Relaxed structures from a DFT study of these cases:
- a C vacancy with added 3 H near the interface of nitrided SiO2 on the polar faces of 4H-SiC
- a C vacancy near the interface of nitrided SiO2 on the polar faces of 4H-SiC

They can include metastable forms and reference structures, such as a clean host or a free molecule. Learned potentials proposed many of the starting structures, and made any amorphous part.

A periodic cell (C82H6N13O62Si122, charge +2, net moment 1 μB), relaxed in r2SCAN:
285
Lattice="11.0972 0 0 -0.4268 11.089 0 -0.4669 -0.38 26.8402" pbc="T T T"
C 7.984 0.706 0.532
C 2.023 2.061 0.705
C 6.33 6.513 0.738
C 3.275 7.269 0.655
C 0.221 7.933 0.656
C 10.126 2.942 0.784
N 5.005 1.381 0.911
C 1.211 5.052 0.85
N 8.382 8.786 0.878
N 5.407 9.572 0.853
N 2.453 10.258 0.931
N 10.543 10.972 0.889
N 7.092 3.613 0.96
N 4.19 4.281 0.961
N 9.243 5.827 0.998
Si 7.109 10.017 1.231
Si 1.575 0.335 1.342
Si 9.723 1.142 1.289
Si 6.682 1.906 1.332
Si 3.754 2.586 1.344
Si 5.032 7.873 1.27
Si 1.997 8.579 1.321
Si 10.046 9.301 1.28
Si 4.144 10.77 1.343
Si 0.76 3.327 1.411
Si 8.773 4.134 1.417
Si 5.836 4.772 1.425
Si 2.94 5.496 1.414
Si 8.052 7.082 1.396
Si -0.162 6.237 1.452
C 1.58 0.378 3.235
C 9.686 1.131 3.199
C 6.713 1.861 3.226
C 3.715 2.592 3.245
C 4.991 7.77 3.178
C 1.998 8.49 3.205
C 10.13 9.232 3.194
C 7.134 10.025 3.166
C 4.148 10.736 3.233
C 0.746 3.333 3.281
C 8.831 4.088 3.288
C 5.854 4.827 3.294
C 2.883 5.558 3.28
C -0.123 6.283 3.301
C 7.975 7.055 3.271
Si 3.716 9.013 3.846
Si 8.837 10.491 3.831
Si 6.287 0.147 3.852
Si 3.289 0.875 3.871
Si 0.298 1.607 3.868
Si 8.408 2.354 3.876
Si 5.426 3.089 3.888
Si 2.453 3.824 3.902
Si 10.545 4.556 3.911
Si 7.555 5.325 3.914
Si 4.581 6.06 3.895
Si 1.588 6.774 3.884
Si 9.69 7.534 3.896
Si 6.701 8.302 3.85
Si 0.72 9.745 3.853
C 6.299 0.142 5.746
C 3.713 9.003 5.748
C 0.727 9.73 5.75
C 8.842 10.475 5.743
C 3.296 0.875 5.764
C 0.301 1.606 5.761
C 8.421 2.348 5.773
C 5.436 3.092 5.782
C 2.451 3.83 5.79
C 10.55 4.562 5.792
C 7.558 5.321 5.797
C 4.579 6.063 5.786
C 1.583 6.772 5.768
C 9.687 7.532 5.785
C 6.693 8.281 5.763
Si 1.583 0.373 6.359
Si 9.696 1.106 6.386
Si 6.718 1.86 6.401
Si 3.732 2.598 6.403
Si 0.74 3.33 6.401
Si 8.837 4.08 6.399
Si 5.853 4.822 6.416
Si 2.876 5.558 6.407
Si -0.128 6.292 6.398
Si 7.977 7.045 6.413
Si 4.992 7.783 6.409
Si 2.002 8.487 6.368
Si 10.119 9.251 6.402
Si 7.133 9.997 6.394
Si 4.171 10.738 6.35
C 1.592 0.362 8.249
C 4.185 10.748 8.225
C 9.705 1.096 8.273
C 6.721 1.866 8.295
C 3.737 2.603 8.292
C 0.742 3.325 8.288
C 8.831 4.084 8.274
C 5.846 4.826 8.31
C 2.874 5.563 8.294
C -0.136 6.297 8.279
C 7.976 7.046 8.31
C 4.983 7.787 8.312
C 1.991 8.479 8.252
C 10.121 9.256 8.307
C 7.129 9.997 8.298
Si 2.478 10.209 8.719
Si -0.097 -0.115 8.934
Si 7.997 0.63 8.931
Si 5.016 1.375 8.918
Si 2.043 2.066 8.889
Si 10.098 2.833 8.866
Si 7.135 3.598 8.933
Si 4.143 4.332 8.948
Si 1.161 5.085 8.89
Si 9.262 5.799 8.93
Si 6.264 6.554 8.946
Si 3.272 7.287 8.946
Si 0.285 8.006 8.938
Si 8.408 8.772 8.939
Si 5.414 9.511 8.93
H 2.675 10.073 10.156
C 10.087 2.831 10.72
C 8.001 0.639 10.835
C 5.044 1.432 10.826
C 2.054 2.045 10.762
C 7.142 3.62 10.831
C 1.154 5.094 10.758
C 9.243 5.79 10.835
C 6.246 6.571 10.845
C 8.39 8.787 10.838
C -0.071 -0.111 10.853
C 4.136 4.351 10.862
C 3.232 7.32 10.871
C 0.209 7.958 10.857
C 5.355 9.528 10.851
Si 0.726 3.326 11.17
Si 8.86 4.063 11.45
H 3.169 0.007 11.482
Si 9.719 1.146 11.455
Si 6.739 1.909 11.458
Si 3.714 2.622 11.481
Si 5.859 4.839 11.491
Si 2.824 5.543 11.511
Si -0.163 6.232 11.505
Si 7.97 7.05 11.45
Si 4.952 7.779 11.514
Si 10.097 9.267 11.498
H 1.653 9.848 11.468
Si 7.112 10.017 11.475
Si 1.837 8.339 11.621
Si 4.278 10.877 11.583
Si 1.536 0.468 11.659
C 0.735 3.31 12.897
C 6.693 1.884 13.33
C 7.992 7.055 13.313
C 9.731 1.165 13.352
C 3.694 2.603 13.39
C 8.9 4.045 13.367
C 5.901 4.833 13.4
C 2.82 5.494 13.446
C 4.96 7.724 13.428
C 10.114 9.302 13.406
C 7.113 10.009 13.361
C 4.164 10.714 13.434
C -0.136 6.236 13.463
C 1.95 8.434 13.461
C 1.589 0.41 13.584
Si 2.213 3.727 13.913
Si -0.38 4.375 13.924
Si 7.659 5.328 13.943
Si 6.286 0.165 14.013
Si 0.345 1.845 13.959
Si 8.413 2.359 13.953
Si 5.432 3.132 14.017
Si 9.668 7.571 13.987
Si 6.696 8.26 13.992
Si 3.682 8.967 13.975
Si 8.809 10.548 13.973
Si 3.349 0.896 14.076
Si 4.55 5.958 14.075
Si 0.705 9.717 14.14
Si 1.556 6.691 14.154
C 0.732 3.309 15.224
H 6.7 8.256 15.472
O 8.419 2.196 15.589
O 7.946 5.445 15.553
O 3.473 8.938 15.592
O 8.57 10.741 15.603
N 6.332 0.427 15.74
O 3.661 0.987 15.687
O 4.552 5.686 15.71
N 9.498 7.763 15.694
N 5.393 3.117 15.771
N 1.628 6.763 15.912
N 0.727 9.405 15.872
Si 7.958 0.765 16.242
Si 5.088 1.485 16.344
H 0.716 3.288 16.312
Si 2.129 8.411 16.346
Si 8.98 6.304 16.46
O 10.351 5.425 16.718
Si 10.457 8.757 16.748
Si 5.012 4.507 16.761
Si 0.598 6.23 17.225
O 6.121 5.18 17.737
O 7.957 0.882 17.814
O 3.905 3.935 17.837
O 8.226 6.763 17.779
O 0.017 7.662 17.761
O 2.599 8.384 17.863
O 9.732 9.674 17.86
O 4.944 1.546 17.954
O 1.155 5.631 18.64
Si 6.873 6.355 18.556
O 5.962 7.686 18.7
O 0.296 0.628 18.826
Si 3.999 2.606 18.782
O 2.53 1.974 18.976
Si 10.012 10.465 19.243
Si 7.635 0.394 19.318
O 6.042 10.348 19.342
Si 2.481 8.84 19.398
O 2.085 10.405 19.384
Si 1.733 0.725 19.578
O 9.018 -0.226 19.836
Si 5.549 8.843 19.76
O 7.433 5.82 19.966
O 3.961 8.776 20.028
O 10.146 6.222 20.141
Si 0.686 6.364 20.053
O 1.445 7.818 20.128
O 7.409 1.744 20.169
O 4.623 2.852 20.24
O -0.369 9.788 20.569
Si 8.807 5.53 20.775
O 8.928 3.905 20.894
O 1.421 0.85 21.177
O 6.252 8.444 21.153
Si 7.924 2.719 21.37
O 1.201 5.618 21.402
Si 5.129 2.63 21.755
Si 0.213 10.658 21.832
O 6.552 3.385 21.943
O 5.413 1.076 22.148
O 8.584 6.16 22.24
O 7.575 10.446 22.179
O 8.669 1.845 22.519
Si 6.6 9.213 22.513
O 10.529 0.027 22.779
O 3.986 3.133 22.769
O 1.266 9.89 22.802
Si 8.979 0.331 23.005
Si 1.304 5.772 22.997
O 5.286 9.803 23.243
O 2.364 6.916 23.432
Si 5.267 0.236 23.522
Si 7.733 6.635 23.502
O 7.329 8.184 23.483
O 1.829 4.378 23.594
O 6.405 5.719 23.671
O -0.084 6.145 23.73
O 3.712 0.223 23.889
Si 3.19 3.663 24.054
Si 2.028 10.356 24.157
O 8.64 0.019 24.581
O 4.589 7.32 24.733
O 6.138 0.864 24.763
O 4.203 4.685 24.805
Si 5.302 5.862 24.825
O 8.642 6.559 24.826
Si 2.995 7.535 24.767
O 2.553 9.054 24.948
O 1.493 0.126 25.128
O 2.659 2.53 25.083
Si 10.128 6.051 25.071
O -0.054 2.168 25.197
O 8.258 2.381 25.344
Si 7.598 0.872 25.489
O 9.983 4.478 25.458
Si 1.421 1.653 25.663
Si 9.729 2.914 25.799
O 2.521 6.694 26.115
O -0.267 7.162 26.107
O 6.142 5.87 26.209
H 0.79 4.672 26.6

A periodic cell (C82H6N13O62Si122, charge +2, net moment 1 μB), relaxed in r2SCAN:
285
Lattice="11.0972 0 0 -0.4268 11.089 0 -0.4669 -0.38 26.8402" pbc="T T T"
C 7.981 0.704 0.531
C 2.021 2.061 0.703
C 6.328 6.511 0.738
C 3.273 7.269 0.656
C 0.217 7.934 0.656
C 10.123 2.942 0.782
C 1.21 5.053 0.847
N 5.003 1.379 0.912
N 8.378 8.786 0.88
N 5.405 9.57 0.854
N 2.45 10.257 0.93
N 10.54 10.972 0.887
N 7.089 3.609 0.962
N 4.188 4.28 0.961
N 9.241 5.826 0.998
Si 7.105 10.016 1.233
Si 1.572 0.334 1.34
Si 9.718 1.141 1.286
Si 6.678 1.903 1.334
Si 3.752 2.585 1.343
Si 5.03 7.87 1.268
Si 1.995 8.576 1.319
Si 10.044 9.3 1.279
Si 4.141 10.767 1.343
Si 0.757 3.329 1.406
Si 8.77 4.132 1.416
Si 5.834 4.769 1.425
Si 2.938 5.496 1.412
Si -0.164 6.238 1.45
Si 8.049 7.081 1.396
C 1.576 0.379 3.233
C 9.678 1.132 3.195
C 6.708 1.857 3.231
C 3.712 2.591 3.243
C 4.99 7.768 3.178
C 1.997 8.489 3.205
C 10.127 9.233 3.194
C 7.129 10.026 3.171
C 4.144 10.733 3.233
C 0.742 3.337 3.275
C 8.827 4.086 3.288
C 5.852 4.825 3.293
C 2.881 5.557 3.278
C -0.125 6.285 3.3
C 7.974 7.055 3.272
Si 3.714 9.01 3.845
Si 8.834 10.491 3.832
Si 6.279 0.143 3.861
Si 3.288 0.873 3.868
Si 0.289 1.612 3.857
Si 8.402 2.353 3.879
Si 5.423 3.087 3.889
Si 2.45 3.822 3.898
Si 10.542 4.559 3.909
Si 7.553 5.325 3.913
Si 4.579 6.058 3.892
Si 1.587 6.774 3.882
Si 9.689 7.536 3.895
Si 6.7 8.3 3.85
Si 0.718 9.743 3.851
C 0.284 1.618 5.741
C 3.715 8.997 5.749
C 0.728 9.731 5.747
C 8.838 10.477 5.745
C 6.284 0.136 5.764
C 3.292 0.871 5.761
C 8.409 2.349 5.778
C 5.431 3.089 5.783
C 2.446 3.825 5.785
C 10.544 4.57 5.791
C 7.556 5.323 5.797
C 4.579 6.059 5.784
C 1.585 6.772 5.768
C 9.688 7.537 5.785
C 6.694 8.28 5.763
Si 1.566 0.39 6.332
Si 9.689 1.11 6.384
Si 6.706 1.856 6.41
Si 3.728 2.594 6.4
Si 0.732 3.336 6.392
Si 8.832 4.082 6.401
Si 5.853 4.819 6.415
Si 2.876 5.551 6.401
Si -0.127 6.299 6.4
Si 7.98 7.045 6.412
Si 4.996 7.776 6.407
Si 2.008 8.486 6.369
Si 10.122 9.256 6.402
Si 7.13 9.993 6.399
Si 4.152 10.727 6.37
C 1.559 0.401 8.191
C 9.692 1.103 8.274
C 6.702 1.854 8.308
C 3.732 2.594 8.289
C 0.73 3.34 8.277
C 8.826 4.089 8.278
C 5.85 4.818 8.308
C 2.879 5.549 8.285
C -0.128 6.312 8.285
C 7.987 7.048 8.309
C 4.996 7.772 8.309
C 2.01 8.476 8.255
C 10.132 9.266 8.309
C 7.127 9.991 8.302
C 4.147 10.722 8.273
Si 2.395 10.236 8.715
Si -0.096 -0.094 8.925
Si 7.99 0.625 8.933
Si 4.991 1.35 8.933
Si 2.026 2.086 8.872
Si 10.093 2.84 8.865
Si 7.132 3.587 8.935
Si 4.15 4.316 8.946
Si 1.166 5.093 8.886
Si 9.274 5.806 8.931
Si 6.282 6.542 8.945
Si 3.295 7.261 8.941
Si 0.313 8.025 8.939
Si 8.423 8.773 8.943
Si 5.415 9.49 8.941
H 2.151 10.266 10.142
C 2.03 2.131 10.743
C 10.086 2.843 10.719
C 8.004 0.626 10.837
C 4.977 1.326 10.842
C 7.141 3.588 10.834
C 1.169 5.118 10.756
C 9.29 5.811 10.838
C 6.298 6.539 10.843
C 8.446 8.786 10.843
C -0.04 -0.084 10.858
C 4.168 4.298 10.86
C 3.319 7.182 10.858
C 0.344 8.051 10.866
C 5.405 9.476 10.856
Si 0.714 3.372 11.17
Si 8.867 4.069 11.45
H 2.961 9.511 11.408
Si 9.719 1.158 11.456
Si 6.712 1.865 11.46
Si 3.708 2.594 11.48
Si 5.876 4.815 11.492
Si 2.861 5.483 11.505
Si -0.106 6.281 11.507
Si 8.009 7.051 11.452
Si 5.006 7.722 11.511
Si 10.161 9.296 11.505
Si 7.142 9.998 11.478
H 2.916 0.004 11.565
Si 2.046 8.287 11.611
Si 4.235 10.732 11.601
Si 1.521 0.607 11.669
C 0.727 3.323 12.9
C 6.682 1.877 13.327
C 8.007 7.058 13.314
C 9.723 1.176 13.352
C 3.686 2.599 13.393
C 8.899 4.053 13.367
C 5.908 4.826 13.402
C 2.829 5.489 13.445
C 4.976 7.713 13.429
C 10.126 9.314 13.409
C 7.117 10.007 13.363
C 4.145 10.701 13.444
C -0.123 6.255 13.457
C 1.973 8.45 13.451
C 1.561 0.447 13.614
Si 8.403 2.363 13.948
Si 2.208 3.732 13.918
Si -0.383 4.394 13.922
Si 7.662 5.332 13.945
Si 6.279 0.161 14.008
Si 0.327 1.866 13.98
Si 5.426 3.127 14.018
Si 9.68 7.584 13.986
Si 6.709 8.257 13.995
Si 3.699 8.954 13.996
Si 8.812 10.556 13.973
Si 3.332 0.898 14.086
Si 4.558 5.951 14.078
Si 1.564 6.698 14.148
Si 0.715 9.735 14.133
C 0.72 3.337 15.23
H 6.713 8.254 15.475
O 8.404 2.2 15.584
O 7.948 5.456 15.554
O 3.502 8.907 15.611
O 8.572 10.749 15.603
N 6.327 0.42 15.736
O 3.658 0.981 15.695
O 4.557 5.681 15.711
N 9.508 7.775 15.692
N 5.391 3.111 15.771
N 1.633 6.762 15.908
N 0.75 9.405 15.864
Si 7.952 0.767 16.238
Si 5.085 1.48 16.346
H 0.704 3.322 16.319
Si 2.142 8.404 16.352
Si 8.979 6.321 16.461
O 10.346 5.437 16.723
Si -0.622 8.767 16.742
Si 5.017 4.503 16.762
Si 0.601 6.233 17.223
O 6.128 5.178 17.735
O 7.948 0.884 17.811
O 3.909 3.933 17.839
O 8.216 6.784 17.773
O 0.027 7.669 17.757
O 2.604 8.374 17.871
O 9.754 9.689 17.851
O 4.946 1.543 17.956
O 1.157 5.634 18.637
Si 6.87 6.358 18.554
O 5.947 7.681 18.704
O 0.288 0.647 18.841
Si 4.002 2.604 18.784
O 2.532 1.975 18.979
Si 10.013 10.471 19.242
Si 7.629 0.39 19.314
O 6.035 10.347 19.338
Si 2.476 8.84 19.401
O 2.073 10.404 19.37
Si 1.732 0.729 19.581
O 9.01 -0.241 19.824
Si 5.541 8.844 19.762
O 7.436 5.82 19.959
O 3.954 8.785 20.037
O 10.146 6.22 20.137
Si 0.686 6.363 20.053
O 1.44 7.819 20.131
O 7.412 1.74 20.169
O 4.627 2.852 20.241
O -0.37 9.794 20.569
Si 8.807 5.528 20.772
O 8.928 3.903 20.89
O 1.431 0.846 21.184
O 6.25 8.445 21.152
Si 7.926 2.716 21.368
O 1.201 5.616 21.401
Si 5.131 2.629 21.757
Si 0.214 10.658 21.835
O 6.554 3.383 21.942
O 5.414 1.075 22.148
O 8.583 6.157 22.237
O 7.58 10.443 22.177
O 8.671 1.844 22.518
Si 6.602 9.213 22.512
O 10.531 0.029 22.781
O 3.988 3.132 22.77
O 1.263 9.884 22.804
Si 8.98 0.33 23.006
Si 1.304 5.771 22.996
O 5.289 9.803 23.244
O 2.364 6.915 23.432
Si 5.266 0.235 23.522
Si 7.732 6.632 23.499
O 7.329 8.181 23.48
O 1.829 4.376 23.591
O 6.403 5.717 23.67
O -0.086 6.143 23.729
O 3.711 0.221 23.885
Si 3.19 3.662 24.053
Si 2.027 10.353 24.158
O 8.637 0.018 24.58
O 4.589 7.319 24.733
O 6.135 0.865 24.764
O 4.202 4.684 24.805
Si 5.301 5.86 24.825
O 8.64 6.555 24.823
Si 2.994 7.532 24.768
O 2.554 9.052 24.949
O 1.493 0.124 25.127
O 2.658 2.528 25.081
Si 10.127 6.05 25.07
O -0.057 2.166 25.195
O 8.255 2.38 25.343
Si 7.595 0.872 25.489
O 9.981 4.477 25.457
Si 1.419 1.651 25.662
Si 9.727 2.913 25.797
O 2.52 6.692 26.114
O -0.271 7.16 26.106
O 6.142 5.867 26.209
H 0.789 4.676 26.597

A periodic cell (C82H6N13O62Si122, charge +2, net moment 1 μB), relaxed in r2SCAN:
285
Lattice="11.0972 0 0 -0.4268 11.089 0 -0.4669 -0.38 26.8402" pbc="T T T"
C 7.989 0.713 0.534
C 2.028 2.069 0.707
C 6.348 6.526 0.745
C 3.29 7.298 0.682
C 0.213 7.96 0.675
C 10.133 2.95 0.786
N 5.01 1.391 0.913
C 1.22 5.069 0.855
N 8.38 8.796 0.876
N 5.411 9.578 0.855
N 2.454 10.262 0.934
N 10.547 10.982 0.889
N 7.099 3.621 0.962
N 4.198 4.297 0.966
N 9.255 5.836 1.002
Si 7.11 10.019 1.229
Si 1.58 0.335 1.338
Si 9.731 1.147 1.287
Si 6.687 1.916 1.328
Si 3.76 2.601 1.338
Si 5.033 7.863 1.255
Si 1.998 8.562 1.311
Si 10.051 9.299 1.274
Si 4.145 10.77 1.336
Si 0.767 3.343 1.406
Si 8.781 4.147 1.411
Si 5.847 4.79 1.419
Si 2.95 5.527 1.409
Si -0.153 6.262 1.449
Si 8.055 7.088 1.387
C 1.582 0.389 3.238
C 9.687 1.144 3.202
C 6.716 1.872 3.228
C 3.718 2.606 3.246
C 5 7.783 3.184
C 1.997 8.508 3.218
C 10.13 9.25 3.2
C 7.138 10.037 3.169
C 4.151 10.746 3.234
C 0.749 3.347 3.283
C 8.835 4.1 3.289
C 5.86 4.84 3.295
C 2.888 5.576 3.285
C -0.115 6.3 3.308
C 7.985 7.069 3.272
Si 6.292 0.154 3.842
Si 6.704 8.309 3.839
Si 3.717 9.015 3.833
Si 0.725 9.748 3.846
Si 8.844 10.496 3.824
Si 3.293 0.884 3.857
Si 0.301 1.617 3.855
Si 8.414 2.365 3.868
Si 5.432 3.102 3.877
Si 2.458 3.842 3.889
Si 10.549 4.575 3.898
Si 7.561 5.341 3.904
Si 4.588 6.075 3.886
Si 1.595 6.796 3.884
Si 9.694 7.551 3.889
C 6.304 0.155 5.744
C 8.845 10.489 5.746
C 3.299 0.889 5.764
C 0.301 1.623 5.76
C 8.423 2.362 5.774
C 5.439 3.106 5.782
C 2.45 3.849 5.788
C 10.547 4.587 5.79
C 7.56 5.336 5.797
C 4.583 6.076 5.787
C 1.59 6.799 5.787
C 9.692 7.55 5.789
C 6.699 8.294 5.763
C 3.719 9.017 5.753
C 0.73 9.747 5.76
Si 1.583 0.386 6.337
Si 4.178 10.75 6.334
Si 9.695 1.116 6.374
Si 6.72 1.871 6.388
Si 3.735 2.616 6.375
Si 0.731 3.355 6.358
Si 8.834 4.096 6.386
Si 5.855 4.838 6.406
Si 2.881 5.579 6.398
Si -0.126 6.319 6.391
Si 7.98 7.061 6.403
Si 4.998 7.797 6.398
Si 2.013 8.52 6.376
Si 10.121 9.269 6.396
Si 7.138 10.009 6.382
C 4.199 10.761 8.218
C 1.591 0.396 8.255
C 9.705 1.104 8.273
C 6.721 1.878 8.293
C 3.726 2.624 8.293
C 0.712 3.37 8.271
C 8.827 4.099 8.271
C 5.846 4.834 8.311
C 2.877 5.582 8.298
C -0.132 6.322 8.282
C 7.981 7.055 8.311
C 4.989 7.793 8.31
C 2.005 8.522 8.301
C 10.128 9.272 8.314
C 7.136 10.004 8.295
Si 2 2.14 8.732
Si 2.502 10.256 8.74
Si 10.073 2.841 8.848
Si -0.099 -0.103 8.938
Si 7.995 0.633 8.923
Si 5.022 1.386 8.905
Si 7.133 3.607 8.925
Si 4.146 4.352 8.948
Si 1.163 5.121 8.876
Si 9.264 5.813 8.923
Si 6.269 6.561 8.941
Si 3.284 7.303 8.949
Si 0.289 8.029 8.943
Si 8.412 8.78 8.936
Si 5.428 9.513 8.919
H 2.622 1.197 10.169
H 2.856 10.423 10.247
C 10.089 2.814 10.705
C 1.166 5.073 10.747
C 8.001 0.63 10.832
C 5.033 1.414 10.825
C 2.132 1.936 10.834
C 7.142 3.607 10.828
C 9.251 5.786 10.833
C 6.252 6.561 10.846
C 8.394 8.778 10.841
C 5.374 9.511 10.842
C -0.075 -0.122 10.874
C 4.142 4.342 10.871
C 3.241 7.315 10.877
C 0.222 7.966 10.865
Si 0.707 3.316 11.13
Si 8.859 4.057 11.44
Si 7.974 7.043 11.45
Si 9.71 1.131 11.456
Si 6.739 1.89 11.455
Si 3.776 2.624 11.539
Si 5.871 4.833 11.494
Si 2.832 5.536 11.515
Si -0.156 6.226 11.502
Si 4.965 7.771 11.514
Si 10.089 9.252 11.508
H 1.788 9.94 11.505
Si 7.111 10.006 11.47
Si 4.232 10.831 11.526
Si 1.849 8.329 11.624
Si 1.496 0.369 11.773
C 0.777 3.252 12.857
C 6.69 1.872 13.324
C 7.993 7.042 13.314
C 9.727 1.15 13.351
C 3.707 2.593 13.421
C 8.908 4.026 13.354
C 5.909 4.819 13.405
C 2.822 5.481 13.445
C 4.959 7.713 13.431
C 10.109 9.285 13.418
C 7.104 9.996 13.355
C 4.124 10.697 13.394
C -0.129 6.215 13.452
C 1.941 8.424 13.461
C 1.571 0.386 13.654
Si 8.41 2.341 13.949
Si 2.224 3.715 13.906
Si -0.369 4.354 13.88
Si 7.668 5.313 13.942
Si 6.268 0.151 13.988
Si 0.336 1.826 13.964
Si 5.448 3.121 14.037
Si 9.666 7.55 13.993
Si 6.695 8.248 13.995
Si 3.673 8.95 13.974
Si 8.799 10.532 13.976
Si 3.345 0.877 14.086
Si 4.556 5.945 14.079
Si 1.556 6.673 14.158
Si 0.693 9.686 14.177
C 0.728 3.308 15.189
O 7.96 5.415 15.55
H 6.707 8.248 15.474
O 8.411 2.176 15.582
O 3.467 8.925 15.59
O 8.562 10.724 15.603
N 6.319 0.407 15.718
O 3.664 0.968 15.691
O 4.548 5.663 15.709
N 9.505 7.734 15.697
N 5.407 3.101 15.784
N 1.63 6.741 15.914
N 0.726 9.375 15.895
Si 7.943 0.745 16.236
H 0.691 3.309 16.276
Si 5.09 1.468 16.35
Si 2.134 8.385 16.36
Si 8.988 6.274 16.466
O 10.36 5.397 16.72
Si 5.015 4.493 16.771
Si 10.453 8.727 16.766
Si 0.604 6.203 17.239
O 6.121 5.177 17.737
O 7.927 0.865 17.805
O 3.905 3.915 17.835
O 8.225 6.745 17.773
O 0.018 7.632 17.769
O 2.612 8.35 17.87
O 9.724 9.646 17.868
O 4.945 1.527 17.956
O 1.164 5.609 18.649
Si 6.875 6.348 18.563
O 5.966 7.681 18.702
O 0.295 0.605 18.811
Si 3.996 2.586 18.786
O 2.526 1.952 18.956
Si 10.008 10.45 19.247
Si 7.624 0.386 19.32
O 6.034 10.339 19.346
Si 2.482 8.82 19.406
O 2.083 10.384 19.366
Si 1.731 0.704 19.568
O 9.013 -0.229 19.822
Si 5.549 8.833 19.771
O 7.436 5.808 19.964
O 3.961 8.76 20.034
O 10.147 6.203 20.135
Si 0.687 6.344 20.068
O 1.439 7.803 20.126
O 7.405 1.743 20.159
O 4.613 2.835 20.241
O -0.374 9.782 20.573
Si 8.808 5.519 20.781
O 8.927 3.893 20.89
O 1.423 0.838 21.163
O 6.255 8.435 21.159
Si 7.916 2.713 21.369
O 1.2 5.61 21.416
Si 5.122 2.628 21.762
Si 0.213 10.656 21.838
O 6.545 3.389 21.928
O 5.423 1.078 22.152
O 8.581 6.155 22.237
O 7.589 10.432 22.17
O 8.654 1.837 22.516
Si 6.608 9.207 22.52
O 10.53 0.039 22.775
O 3.976 3.132 22.766
O 1.266 9.891 22.804
Si 8.976 0.326 23.006
Si 1.3 5.775 23.017
O 5.298 9.807 23.244
O 2.362 6.918 23.438
Si 5.272 0.237 23.527
Si 7.729 6.622 23.506
O 7.338 8.176 23.483
O 1.825 4.376 23.603
O 6.397 5.714 23.662
O -0.096 6.145 23.731
O 3.714 0.226 23.877
Si 3.19 3.666 24.06
Si 2.036 10.352 24.161
O 8.634 0.012 24.577
O 4.596 7.322 24.718
O 6.14 0.868 24.768
O 4.209 4.681 24.802
Si 5.303 5.864 24.828
O 8.632 6.536 24.826
Si 2.997 7.525 24.785
O 2.572 9.056 24.942
O 1.501 0.126 25.129
O 2.665 2.527 25.085
Si 10.127 6.06 25.087
O -0.051 2.162 25.198
O 8.267 2.378 25.342
Si 7.602 0.873 25.494
O 9.992 4.477 25.46
Si 1.425 1.652 25.666
Si 9.736 2.918 25.8
O 2.52 6.698 26.113
O -0.282 7.153 26.114
O 6.151 5.862 26.203
H 0.799 4.696 26.605
